Computed values

Compound & Symmetry & Theory & Result \\
\hline
tetragonal Ir1 Ru1 Si2 Sr2 & P$\bar{4}$m2 & r2SCAN & elastic constant C$_{11}$ 162 GPa; elastic constant C$_{12}$ 43.6 GPa; elastic constant C$_{13}$ 14.9 GPa; elastic constant C$_{33}$ 23.5 GPa; elastic constant C$_{44}$ 22.3 GPa; elastic constant C$_{66}$ 78.1 GPa \\
orthorhombic Ba1 Sr2 & Cmcm & r2SCAN & elastic constant C$_{11}$ 21.6 GPa; elastic constant C$_{12}$ 9.8 GPa; elastic constant C$_{13}$ 2.8 GPa; elastic constant C$_{22}$ 21.6 GPa; elastic constant C$_{23}$ 3.0 GPa; elastic constant C$_{33}$ 23.5 GPa \\